Simulation summary

Q: What does DFT-r2SCAN give for Sc$_3$Pt$_3$Al$_2$ (P6$_3$/mcm, No. 193)?
A: The states at the Fermi level per eV per atom of its element (Sc 3d) is 0.81, the states at the Fermi level per eV per atom of its element (Pt 5d) is 0.18 and the states at the Fermi level per eV per atom of its element (Al 3p) is 0.50.

Task: estimate the DFT-r2SCAN result for BaIr$_2$AsP (I4mm, No. 107).
Answer: states at the Fermi level per eV per atom of its element (Ba 5d) 0.71, states at the Fermi level per eV per atom of its element (Ir 5d) 0.40, states at the Fermi level per eV per atom of its element (As 4s) 0.045, states at the Fermi level per eV per atom of its element (As 4p) 0.38 and states at the Fermi level per eV per atom of its element (P 3p) 0.28

Q: What does DFT-r2SCAN give for La$_2$ScMg$_6$ (P6/mmm, No. 191)?
A: The states at the Fermi level per eV per atom of its element (La 5d) is 1.43, the states at the Fermi level per eV per atom of its element (La 4f) is 0.15 and the states at the Fermi level per eV per atom of its element (Sc 3d) is 1.92.

Task: estimate the DFT-r2SCAN result for Ir$_3$Si$_4$ (Pnma, No. 62).
Answer: states at the Fermi level per eV per atom of its element (Ir 5d) 0.10 and states at the Fermi level per eV per atom of its element (Si 3p) 0.081

Task: estimate the DFT-r2SCAN result for Sc2Al3 (Fdd2).
Answer: states at the Fermi level per eV per atom of its element (Sc 3d) 1.19 and states at the Fermi level per eV per atom of its element (Al 3p) 0.28

Task: estimate the DFT-r2SCAN result for ordered BaIn$_{0.5}$Ga$_{3.5}$ (P$\bar{4}$m2, No. 115).
Answer: states at the Fermi level per eV per atom of its element (Ba 5d) 0.17, states at the Fermi level per eV per atom of its element (In 5s) 0.057, states at the Fermi level per eV per atom of its element (In 5p) 0.17, states at the Fermi level per eV per atom of its element (Ga 4s) 0.035 and states at the Fermi level per eV per atom of its element (Ga 4p) 0.20

Q: What does DFT-r2SCAN give for RbPt3 (Pmmn)?
A: The states at the Fermi level per eV per atom of its element (Pt 5d) is 0.66.

Q: What does DFT-r2SCAN give for Cr$_3$AlC$_2$ (P6$_3$/mmc, No. 194)?
A: The states at the Fermi level per eV per atom of its element (Cr 3d) is 0.95, the states at the Fermi level per eV per atom of its element (Al 3p) is 0.13 and the states at the Fermi level per eV per atom of its element (C 2p) is 0.21.

Q: What does DFT-r2SCAN give for Y$_2$Ga$_2$Te (R$\bar{3}$m, No. 166)?
A: The states at the Fermi level per eV per atom of its element (Y 4d) is 0.28, the states at the Fermi level per eV per atom of its element (Ga 4s) is 0.006, the states at the Fermi level per eV per atom of its element (Ga 4p) is 0.071, the states at the Fermi level per eV per atom of its element (Te 5s) is 0.001 and the states at the Fermi level per eV per atom of its element (Te 5p) is 0.050.

Task: estimate the DFT-r2SCAN result for Ni$_9$Ge$_4$B$_2$ (I$\bar{4}$2m, No. 121).
Answer: states at the Fermi level per eV per atom of its element (Ni 3d) 0.42, states at the Fermi level per eV per atom of its element (Ge 4s) 0.040, states at the Fermi level per eV per atom of its element (Ge 4p) 0.25 and states at the Fermi level per eV per atom of its element (B 2p) 0.18

Q: What does DFT-r2SCAN give for Hf$_2$V$_2$C$_3$ (C2/m, No. 12)?
A: The states at the Fermi level per eV per atom of its element (Hf 5d) is 0.27, the states at the Fermi level per eV per atom of its element (V 3d) is 0.86 and the states at the Fermi level per eV per atom of its element (C 2p) is 0.074.

Task: estimate the r2SCAN+U result for Ba2Cu2SbO6 (C2/m).
Answer: states at the Fermi level per eV per atom of its element (Ba 5d) 0.028, states at the Fermi level per eV per atom of its element (Cu 3d) 1.06, states at the Fermi level per eV per atom of its element (Sb 5s) 0.010, states at the Fermi level per eV per atom of its element (Sb 5p) 0.016 and states at the Fermi level per eV per atom of its element (O 2p) 0.22

Task: estimate the DFT-r2SCAN result for CaSc$_2$Ag$_3$ (P4/mmm, No. 123).
Answer: states at the Fermi level per eV per atom of its element (Ca 3d) 0.55, states at the Fermi level per eV per atom of its element (Sc 3d) 1.05 and states at the Fermi level per eV per atom of its element (Ag 4d) 0.058

Q: What does DFT-r2SCAN give for Y$_6$As$_3$P$_2$S (C2/m, No. 12)?
A: The states at the Fermi level per eV per atom of its element (Y 4d) is 0.25, the states at the Fermi level per eV per atom of its element (As 4s) is 0.001, the states at the Fermi level per eV per atom of its element (As 4p) is 0.056, the states at the Fermi level per eV per atom of its element (P 3p) is 0.051 and the states at the Fermi level per eV per atom of its element (S 3p) is 0.035.

Q: What does DFT-r2SCAN give for VPt$_{12}$Al$_3$ (P4/mmm, No. 123)?
A: The states at the Fermi level per eV per atom of its element (V 3d) is 0.87, the states at the Fermi level per eV per atom of its element (Pt 5d) is 0.70 and the states at the Fermi level per eV per atom of its element (Al 3p) is 0.067.

Q: What does DFT-r2SCAN give for TiMnPt$_2$ (Pmmm, No. 47)?
A: The states at the Fermi level per eV per atom of its element (Ti 3d) is 1.34, the states at the Fermi level per eV per atom of its element (Mn 3d) is 0.44 and the states at the Fermi level per eV per atom of its element (Pt 5d) is 0.25.

Task: estimate the DFT-r2SCAN result for TiP$_2$ (I4/mcm, No. 140).
Answer: states at the Fermi level per eV per atom of its element (Ti 3d) 0.31 and states at the Fermi level per eV per atom of its element (P 3p) 0.075

Q: What does DFT-r2SCAN give for Sr$_5$Pd$_4$ (C2/m, No. 12)?
A: The states at the Fermi level per eV per atom of its element (Sr 4d) is 0.33 and the states at the Fermi level per eV per atom of its element (Pd 4d) is 0.070.

Task: estimate the DFT-r2SCAN result for LaAg2Sn (P63/mmc).
Answer: states at the Fermi level per eV per atom of its element (La 5d) 1.52, states at the Fermi level per eV per atom of its element (La 4f) 0.12, states at the Fermi level per eV per atom of its element (Ag 4d) 0.086, states at the Fermi level per eV per atom of its element (Sn 5s) 0.024 and states at the Fermi level per eV per atom of its element (Sn 5p) 0.85

Q: What does DFT-r2SCAN give for La$_2$Pd$_4$GaSb$_3$ (P$\bar{4}$m2, No. 115)?
A: The states at the Fermi level per eV per atom of its element (Sb 5p) is 0.36.

Q: What does DFT-r2SCAN give for IrPdGe$_2$ (Pmc2$_1$, No. 26)?
A: The states at the Fermi level per eV per atom of its element (Ir 5d) is 0.18, the states at the Fermi level per eV per atom of its element (Pd 4d) is 0.092, the states at the Fermi level per eV per atom of its element (Ge 4s) is 0.028 and the states at the Fermi level per eV per atom of its element (Ge 4p) is 0.13.

Q: What does DFT-r2SCAN give for ordered Zr$_{0.75}$Ti$_{0.25}$Fe$_2$ (R3m, No. 160)?
A: The states at the Fermi level per eV per atom of its element (Zr 4d) is 0.57, the states at the Fermi level per eV per atom of its element (Ti 3d) is 0.62 and the states at the Fermi level per eV per atom of its element (Fe 3d) is 0.43.

Task: estimate the DFT-r2SCAN result for TiReSi (P$\bar{6}$2m, No. 189).
Answer: states at the Fermi level per eV per atom of its element (Ti 3d) 0.26, states at the Fermi level per eV per atom of its element (Re 5d) 0.27 and states at the Fermi level per eV per atom of its element (Si 3p) 0.054

Q: What does r2SCAN+rVV10 give for TlOsOBr$_4$ (C2/m, No. 12)?
A: The states at the Fermi level per eV per atom of its element (Tl 6s) is 0.25, the states at the Fermi level per eV per atom of its element (Tl 6p) is 0.023, the states at the Fermi level per eV per atom of its element (Os 5d) is 0.89, the states at the Fermi level per eV per atom of its element (O 2p) is 0.18 and the states at the Fermi level per eV per atom of its element (Br 4p) is 0.28.